First-principles data

Q: What does HSE06 give for a Cd dopant on a Ni site (Cd_Ni) in InNiO3 (No. 161) (1-in-8 replacement)?
A: The computed largest spacing between adjacent energy levels near the Fermi level is 1.005 eV, the computed E_gap (HOMO-LUMO) is 1.005 eV and the highest spin moment of any atom is 1.621 μB.

Q: What does HSEsol give for a F dopant on an O site (F_O) (next to 1 Mo) in natrochalcite-type NaH3Co2Mo2O10 (1-in-20 replacement)?
A: The computed largest spacing between adjacent energy levels near the Fermi level is 2.409 eV, the computed E_gap (HOMO-LUMO) is 2.409 eV, the net spin magnetization integrated over the cell is 11 μB and the highest spin moment of any atom is 2.682 μB.

Q: What does HSE06 give for a Ge dopant on a Si site (Ge_Si) in Ba3SiO5 (tribarium silicate) (No. 140) (1-in-8 replacement)?
A: The computed largest spacing between adjacent energy levels near the Fermi level is 5.025 eV and the computed E_gap (HOMO-LUMO) is 5.025 eV.

Task: estimate the r2SCAN result for Mg3Sc2SiO8 (No. 8).
Answer: computed largest spacing between adjacent energy levels near the Fermi level 4.588 eV and computed E_gap (HOMO-LUMO) 4.588 eV

Task: estimate the LC-ωPBE result for a vanadium dopant on a W site in monoclinic double perovskite strontium cobalt tungstate (1-in-4 replacement) (remark: doubtful).
Answer: computed largest spacing between adjacent energy levels near the Fermi level 5.994 eV

Q: What does r²SCAN+D3(BJ) give for Cd substituting for Ag in YAgS2 (P3m1) (1 in 9)?
A: The computed largest spacing between adjacent energy levels near the Fermi level is 2.478 eV and the computed E_gap (HOMO-LUMO) is 0.000 eV.

Task: estimate the B3LYP result for a neutral Ti vacancy (site 1 of 2) in HfTi4S10 (P-3m1) (45-atom cell).
Answer: computed largest spacing between adjacent energy levels near the Fermi level 1.296 eV and computed E_gap (HOMO-LUMO) 1.296 eV

Q: What does HSE06 give for a B dopant on a N site (B_N) in pyrite-type SiN2 (1-in-16 replacement)?
A: The computed largest spacing between adjacent energy levels near the Fermi level is 3.039 eV, the computed E_gap (HOMO-LUMO) is 1.274 eV and the net spin magnetization integrated over the cell is 2 μB.

Q: What does MS1 give for a Zr dopant on a Ti site (Zr_Ti) in Ti2SnO6 (No. 162) (1-in-6 replacement)?
A: The computed largest spacing between adjacent energy levels near the Fermi level is 2.460 eV and the computed E_gap (HOMO-LUMO) is 2.460 eV.

Task: estimate the PBEsol result for a Ba dopant on a K site (Ba_K) in β1-K2ThF6 (1-in-12 replacement).
Answer: computed largest spacing between adjacent energy levels near the Fermi level 6.606 eV and computed E_gap (HOMO-LUMO) 0.000 eV

Task: estimate the mBEEF result for a neutral Se-on-Pb antisite (Se_Pb) in HPbSeBr (No. 12) (calculated in a cell of 24 atoms).
Answer: computed largest spacing between adjacent energy levels near the Fermi level 1.974 eV and computed E_gap (HOMO-LUMO) 1.974 eV

Q: What does HSE06+D3(BJ) give for a Cl dopant on a S site (Cl_S) (site 7 of 7) in Sn2Pt2S7Se (No. 6) (1-in-14 replacement)?
A: The computed largest spacing between adjacent energy levels near the Fermi level is 1.107 eV, the computed E_gap (HOMO-LUMO) is 1.107 eV, the net spin magnetization integrated over the cell is 1 μB and the highest spin moment of any atom is 0.412 μB.

Q: What does HSE06 give for Mg substituting for Bi in LaCu2BiO2Te2 (P4mm) (1 in 4)?
A: The computed largest spacing between adjacent energy levels near the Fermi level is 0.927 eV and the computed E_gap (HOMO-LUMO) is 0.000 eV.

Q: What does DD-r²SCANH give for an Ag dopant on a Ca site (Ag_Ca) in CaLa2HfO6 (No. 14) (1-in-4 replacement)?
A: The computed largest spacing between adjacent energy levels near the Fermi level is 3.600 eV, the computed E_gap (HOMO-LUMO) is 2.390 eV, the net spin magnetization integrated over the cell is 1 μB and the highest spin moment of any atom is 0.535 μB.

Q: What does TPSS give for BaSi7P10 (No. 1)?
A: The computed largest spacing between adjacent energy levels near the Fermi level is 0.844 eV and the computed E_gap (HOMO-LUMO) is 0.844 eV.

Task: estimate the HSE06 result for a neutral Mg-on-Zn antisite (Mg_Zn) in Mg2ZnSb2 (No. 156) (calculated in a cell of 45 atoms).
Answer: computed largest spacing between adjacent energy levels near the Fermi level 0.343 eV and computed E_gap (HOMO-LUMO) 0.343 eV